formula & symmetry & case & functional & remark & result \\
\hline
Au$_{2}$Pt$_{2}$Mo & No. 164 & - & optB86b-vdW & - & electronic density of states near the Fermi level (within about 0.2 eV) 0.875 states/eV per atom \\
Cu$_{4}$As & No. 87 & -1.2% [110] uniaxial strain & r²SCAN+D3(BJ) & - & volume per atom 12.2 Å^3/atom \\
W$_{2}$Sn$_{2}$S$_{3}$Se$_{5}$ & No. 6 & - & rev-vdW-DF2 & - & computed VBM–CBM gap 0.00 eV \\
SrH$_{4}$O$_{2}$BrCl & No. 8 & - & DFT (LDA) & - & bulk modulus K 21 GPa \\
Mo3Al5 & Cmmm & - & MS2 & - & enthalpy of formation -0.15 eV atom⁻¹ \\
GaAgFr$_{2}$F$_{6}$ & No. 225 & biaxially strained by -0.75% in the (111) plane & PET-MAD-S 1.6 (machine-learned potential) & without LO-TO splitting & highest phonon wavenumber at q = 0 (without LO–TO splitting) 465 cm-1 \\
AuPt$_{2}$Ca$_{3}$ & No. 123 & - & DFT-HSE06 & - & computed VBM–CBM gap 0.00 eV \\
Ga$_{2}$Cd$_{2}$S$_{5}$ & No. 164 & - & r²SCAN+D3(BJ) & doubtful & m$_{h}$* (harmonic average over directions) 0.828 m₀ \\